Simulation summary

compound, symmetry, case, functional, mean atomic volume [Å³ per atom]
Sc2InN3, I4/mmm, -2.25% uniaxial strain along [001], DFT (PBEsol), 11.5
TiMoN2O2, C2/m, +1% isotropic strain within the (010) plane, DFT (PBE), 13.0
Hf3ZrO8, I-42m, +1% uniaxial strain parallel to [001], PET-MAD-S 1.6 (machine-learned potential), 11.2
WMoS4, P-6m2, +2% isotropic strain within the (0001) plane, PBE+D3(BJ), 17.9
TiNb3N2, Imm2, -, AM05, 13.1
LiBiSe3, R-3c, -, DFT (PBE), 25.9
Ag8CrO6, P63cm, -, PBE+U, 15.5
Ge3SiC, R3m, -3% uniaxial strain parallel to [0001], PET-OMat-S (machine-learned potential), 18.0